V_C near the nitrided SiO2/4H-SiC interface on the polar faces, 3.8 Å into the 4H-SiC from interface 1, the Si face, (0001), of 4H-SiC against nitrided SiO2 / HISS (remark: one site in one model; the same calculation in HSE06 missed its lab check) / Fermi level above the 4H-SiC VBM at which charge states +2 and +1 have equal formation energy 1.80 eV / Fermi level above the 4H-SiC VBM at which charge states +1 and 0 have equal formation energy 1.95 eV / Fermi level above the 4H-SiC VBM at which charge states 0 and -2 have equal formation energy 2.98 eV